At the GFN1-xTB (tight binding) level, Al4P3As (Cm) shows a shear modulus (VRH average) of 35.84 GPa and a Young's modulus (Voigt–Reuss–Hill average) of 91.76 GPa.
According to r²SCAN, Y4PSe3 (Pm-3m) has a theoretical VBM–CBM gap of 0.00 eV.
At the PBE level, LiNiO6Cl (P312) ((11-20) in-plane biaxial strain of +2%, no out-of-plane cell relaxation) shows a mean nearest-neighbour distance of 1.777 Å, a shortest Li–X distance (X in the first shell) of 2.255 Å and a first-shell Li bond distance (max.) of 2.302 Å.
According to PBE, In3PSb2 (I-4m2) has a mean atomic volume of 32.8 Å³/atom.